[r²SCAN+rVV10] amorphous SiO2 with 4.1 OH per nm², reaction O-[C4H12NSi]* + HfCp(NMe2)3 → O-Hf(C5H5)(NMe2)2* + [C4H12NSi]NMe2 (HfCp(NMe2)3 = (cyclopentadienyl)tris(dimethylamido)hafnium) at a full inhibitor layer of bis(dimethylamino)dimethylsilane (bound by SiMe2(NMe2)2 + H* → SiC4H12N* + C2H7N; 2.1 per nm²), 1.45 nm² cell (remark: an unconfirmed saddle; one patch of a glass that a learned potential made; the slab has a lower form): Bader charge of the reacting O atom at the transition state = -1.67 e, Bader charge of the reacting Si atom at the transition state = 3.01 e, Bader charge of the reacting Hf atom at the transition state = 2.35 e, Bader charge of the reacting N atom at the transition state = -1.26 e
[PBEsol] P substituting for Co at the Σ11 (113)[1-10] symmetric tilt grain boundary in fluorite CoSi2, 1.07 solute atoms per nm² (remark: not checked against measurements): segregation energy from the same sort of site in bulk CoSi2 (negative if bound) (most stable site) = -0.28 eV
[HSEsol] monoclinic IGZO (P2/m), Li at the Zn position paired with H in an interstitial position, cation-ordered structure, lowest-energy configuration for each charge state (remark: not checked against measurements): lowest principal value of the elastic dipole (positive if it expands the crystal) (charge 0) = -4.2 eV, middle principal value of the elastic dipole (positive if it expands the crystal) (charge 0) = -0.9 eV, highest principal value of the elastic dipole (positive if it expands the crystal) (charge 0) = 3.1 eV
[r²SCAN+rVV10] pristine ruthenium (0001) substrate, surface Ru atom (bonded to H and 9 Ru, and to C of the adsorbate; level with the adsorbate-free surface's top heavy atom) beside reacted EtI (split into C2H5 (on Ru) and I (on Ru)), adsorbate coverage of 0.99 per nm² (remark: other products may be lower): bond length Ru-H = 1.91 Å, shortest bond length Ru-Ru = 2.59 Å, longest bond length Ru-Ru = 2.73 Å, bond length Ru-C (to the adsorbate) = 2.36 Å
[RPBE at r²SCAN's lattice] monoclinic HfO2 (P21/c), interstitial F, charge -1, C1 symmetry: bond length F-Hf (the shortest at the defect) = 2.157 Å
[HISS + one-dimensional multiphonon theory with HSE06 coupling] diamond cubic Si (Fd-3m), Zn on Si's site next to interstitial H, net spin 1 μB at charge 0 and 0 μB at charge -1 (remark: from an extrapolated curve; near or past the s-wave limit, so it only shows fast capture; such values missed their lab check badly, and real capture can be far faster): direct multiphonon capture cross-section at 300 K (hole capture at charge -1) = 2.5e-14 cm²
[rev-vdW-DF2//r²SCAN+rVV10] atomic hydrogen on the bare GaP(110) surface, 0.80 adsorbates per nm² (remark: the same calculation in r2SCAN+rVV10 missed its lab check; the gap nearly closes, so it's sensitive to the cell and method): adsorption energy (negative if bound) = -1.83 eV, adsorption energy (against half a free H2 molecule) = 0.60 eV
[RPBE//rev-vdW-DF2] surface reaction NH₂NH_ads → NHNH_ads + H_ads on single-crystal Ir(211): activation barrier from the adsorbed reactant = 0.70 eV